DFT results

PdNiBi$_{2}$ (11$\bar{2}$0) surface (P$\bar{3}$m1, #164), 6.4 Å film by PBEsol → specific surface energy 1.0 J m-2
ordered SnS$_{0.4}$Se$_{0.6}$ (C2/m, #12), point defect Sb$_{\mathrm{S}}$, 1 in 6 by r²SCAN+rVV10 (remark: doubtful: it includes the strain energy of another functional's geometry) → substitutional energy 1.4 eV
SrSn3 (Pm-3m) by SCAN (remark: doubtful) → density of states within about 0.4 eV of the Fermi energy 0.466 states/eV per atom
hexagonal MoTe$_{2}$, nanosheet, 2 layers by rVV10 → valence band maximum below the vacuum level 4.9 eV [experiment: MoTe2 (P63/mmc): ionisation energy = 4.9 eV ((0001) face, photoemission)]
PbGe$_{7}$ (Pmm2, #25), point defect Li$_{\mathrm{i}}^{0}$, 32-atom cell by PBEsol → density of states within about 0.4 eV of the Fermi energy 0.151 states/eV per atom
Na$_{3}$Y$_{3}$Se$_{5}$S (Cm, #8) by SevenNet-0 (machine-learned potential) → bulk modulus B 37 GPa
HfSnO4 (P21/c), (010) surface, 9.6 Å film by r2SCAN → electron affinity 5.1 eV
Ta (Im$\bar{3}$m, #229) by PBE → density of states within about 0.4 eV of the Fermi energy 1.264 states/eV per atom
TiSn$_{2}$S$_{4}$Se$_{2}$ (Cm, #8), nanosheet, 2 layers by PBE+D3(BJ) (remark: doubtful: the gap is so narrow that the bands may be crossed or inverted) → theoretical band gap 0.1 eV
ordered Ge$_{0.5}$Si$_{0.5}$O$_{2}$ (110) surface (C222$_{1}$, #20), 10.0 Å film by r2SCAN → valence band maximum below the vacuum level 8.4 eV
Y$_{2}$Si$_{3}$N$_{4}$O$_{3}$ (100) surface (P$\bar{4}$2$_{1}$m, #113), 7.6 Å film by LAK → valence band maximum below the vacuum level 4.5 eV
Ga4AsSb3 (Amm2), neutral As-on-Sb antisite (site 1 of 2), 32-atom cell, from the pure elements by PBE → energy of formation -0.3 eV
Li$_{2}$CuGe (110) surface (F$\bar{4}$3m, #216), 6.4 Å film by PBE → density of states within about 0.2 eV of the Fermi energy 0.413 states/eV per atom
H$_{2}$CdO$_{2}$, nanosheet by PBE0@PBE → theoretical maximum gap around the Fermi energy 4.666 eV, theoretical occupied-unoccupied gap 4.666 eV
CdZn$_{11}$ (Pmm2, #25), point defect Va$_{\mathrm{Zn}}^{0}$ (site 4 of 7), 24-atom cell, Zn-rich by MACE-MPA-0 (machine-learned potential) (remark: doubtful: it relaxed to a cell whose proportions differ from the given one's by over 8%) → energy of formation 0.3 eV
LaLuO$_{3}$ (11$\bar{2}$0) surface (P3m1, #156), 5.6 Å film by PBE+D3 (remark: doubtful: it includes the strain energy of another functional's geometry) → specific surface energy 1.4 J m-2